{"formula": "MgIn2", "sg": "Cmmm, #65", "xc": "SevenNet-0 (machine-learned potential)", "remark": "without LO-TO splitting", "top optical phonon [cm⁻¹]": 151}
{"formula": "KLiSn2Br6", "sg": "R3, #146", "xc": "GGA-PBEsol", "elastic constant C44 [GPa]": 8.03}